First-principles data

[r2SCAN+rVV10] K2PaTe3 (C2/m): largest local spin moment inside an integration sphere = 1.07 μ_B
[r²SCAN] WRh5Pt6 (Immm): E_form = -0.14 eV atom⁻¹